DFT results

compound & method & remark & result \\
\hline
film of ScSi(001) [Cmcm] on TiSi(001) [Pnma], lattice match 4 & r²SCAN+rVV10 & - & work of interfacial separation 2.06 J/m^2; shortest distance across the interface 2.29 Å; V$_{CPD}$ -0.397 eV \\
film of TaSb$_{2}$(001) [C2/m] on GaN(110) [F$\bar{4}$3m] & r²SCAN+rVV10 & this method failed a lab check: work of separation & work of interfacial separation 2.45 J/m^2 \\
film of PrMg(110) [Pm$\bar{3}$m] on SrTiO$_{3}$(110) [Pm$\bar{3}$m], lattice match 3 & r²SCAN+rVV10 & this method failed a lab check: work of separation & work of interfacial separation 2.12 J/m^2 \\
BaSrTi$_{2}$O$_{6}$(110) [I4mm] [perovskite (100)]/ZrO$_{2}$(001) [P4$_{2}$/nmc] heterostructure & r²SCAN+rVV10 with HSE06 band edges & - & hole barrier from BaSrTi$_{2}$O$_{6}$ into ZrO$_{2}$ 0.987 eV; electron barrier from ZrO$_{2}$ into BaSrTi$_{2}$O$_{6}$ -1.40 eV \\